First-principles data

OH-terminated α-cristobalite SiO2(101) with 4.9 single Si-OH groups per nm², loss peak (mostly the O-H stretch of weakly hydrogen-bonded OH bonded to Si) in the infrared difference spectrum (after less before, reacting groups only, field normal to the surface, 20 cm-1 line width) of the step O-MoOCl3* + H2S → O-MoOCl2(SH)* + HCl (earlier: MoOCl4 binds at O-H and loses Cl as HCl), A_cell = 1.6 nm² by r2SCAN+rVV10 (remark: such values missed their lab check in r2SCAN+rVV10; the product may have lower forms) => harmonic wavenumber 3789 cm⁻¹
H-passivated Si(100)-2×1 surface made up of H–Si–Si–H dimers, band of the skeletal bend at C bonded to two C and O (mixed with the rock of CH3 bonded to C; C-C stretch of CH bonded to two C; the highest in wavenumber of 4 such; 2 modes per cell) at the reacting site after the step Si-H* + Ir(acac)3 → Si-Ir(acac)2* + Hacac, A_cell = 1.2 nm² by r2SCAN+rVV10 (remark: the product may have lower forms) => intensity-weighted band center in the harmonic approximation 945 cm⁻¹
hydroxylated m-HfO2(-111) (2.3 terminal OH and 2.3 μ-OH per nm²), band of the torsion of OH bonded to Hf (mixed with the motion of the slab's own bonds; one mode per cell) at the reacting site before the step O-H* + Si(nPr)Cl3 → O-Si(nPr)Cl2* + HCl, A_cell = 1.3 nm² by PBEsol (remark: such values missed their lab check in r2SCAN+rVV10; less sure, as it couples to atoms that were held) => harmonic wavenumber 553 cm⁻¹